Computed values

DFT-r2SCAN run on monoclinic Al6MoTi (C2/m) finished: unit-cell parameter a = 9.236 Å, lattice parameter b = 3.776 Å, cell parameter along the c axis = 7.627 Å
DFT-PBE run on hexagonal ordered Ta0.5Nb0.5C (P-6m2), substitutional P impurity at the C site (next to 3 Nb and 3 Ta), doped with 25% phosphorus and biaxially strained by +1.5% in the (0001) plane finished: unit-cell parameter a = 3.101 Å, cell parameter along the c axis = 12.15 Å, average bond length at the dopant site (6 nearest neighbors) = 2.544 Å, volume change per atom = 6.288 %
PBE+D3(BJ) run on trigonal ZrSSe (P3m1) finished: unit-cell parameter a = 3.686 Å, cell parameter along the c axis = 5.885 Å
DFT-r2SCAN run on SiGe (Imm2) finished: unit-cell parameter a = 3.919 Å, lattice parameter b = 6.779 Å, cell parameter along the c axis = 6.786 Å, density ρ = 3.711 g/cm3, nearest-neighbor distance averaged over all atoms = 2.379 Å, smallest separation between two non-hydrogen atoms = 2.370 Å